Task: estimate the HISS result for a neutral Ga-on-Ti antisite (6-fold site) in Ti5GaSb2 [I4/mcm] (32-atom cell).
Answer: density of states within about 0.4 eV of the Fermi energy 0.453 states/eV per atom